DFT results

Calculations on the (011) surface of C28H28Br2Cd2N4O10 [P-1] (ending in H over H and H, from the bulk band edges) with r2SCAN+rVV10 yield an ionization energy of 5.8 eV.
Calculations on a substitutional N impurity at the O site in NaZnPO4 [P21/c] (4e site, x = 0.31, y = 0.64, z = 0.09, in the growth limit that most favours the defect) with r2SCAN with HSE06 band edges yield a midgap formation energy of 2.39 eV.
Calculations on LaGaTiO5(100) surface [C2/c] (terminated by O over O and LaGaTiO) with r²SCAN yield an O surface-atom displacement along the outward normal, referenced to the slab center of -0.31 Å.
With r²SCAN, we obtain for a dilute substitutional B impurity at the Ge site in CrB-type YGe [Cmcm] (remark: with a chemical potential of -0.73 eV for the replaced atom) a solution enthalpy referenced to the pure solute element of 1.04 eV.
With r2SCAN with HSE06 band edges, we obtain for a substitutional C impurity at the Sb site in Ca3SbBO3 [P63/mmc] an unpaired electron count at charge +2 of 3, an unpaired electron count at charge +1 of 2, an unpaired electron count at charge 0 of 1 and an unpaired electron count at charge -1 of 0.00.
Calculations on Zn3P2S8(100) surface [P-4n2] (terminated by a half layer of P2S4 over 2 S, from the bulk band edges) with r²SCAN yield an ionization energy of 6.5 eV.
Calculations on antisite Ga on the Cu sublattice in La2CuGaSe5 [Cmc21] with r2SCAN+rVV10 with HSE06 band edges (remark: further charges may be stable) yield an E(2+/1+) - E_VBM of 0.96 eV, an E_CBM - E(2+/1+) of 0.44 eV, an E(1+/0) - E_VBM of 1.18 eV and an E_CBM - E(1+/0) of 0.22 eV.
With HSE06, we obtain for MnPt3O6(100) surface [Cmmm] (terminated by a half layer of Pt over 2 O, from the bulk band edges) an electron affinity of 4.6 eV.
Experimentally, Nb3B2 (P4/mbm) has a work function of 3.3 eV (thermionic emission). Calculations on Nb3B2(001) surface [P4/mbm] (terminated by NbB2 over 2 Nb) with r²SCAN yield a work function Φ of 3.7 eV.
Calculations on interstitial Ge in rutile GeO2 [P42/mnm] with HSE06 (remark: further charges may be stable) yield an E(4+/2+) - E_VBM of 2.44 eV, an E_CBM - E(4+/2+) of 1.29 eV, an E(2+/1+) - E_VBM of 3.65 eV, an E_CBM - E(2+/1+) of 0.09 eV, an E(1+/0) - E_VBM of 3.71 eV and an E_CBM - E(1+/0) of 0.02 eV.
Calculations on cubic double perovskite Ba2CaOsO6(110) surface (terminated by 2 O over Ba2CaOsO2) with r²SCAN yield a local moment on the osmium atoms nearest the surface of 0.51 μB.
Calculations on BaZnO2(01-12) surface [P3121] (terminated by O over O and Zn) with r²SCAN yield an O surface-atom displacement along the outward normal, referenced to the slab center of -0.29 Å.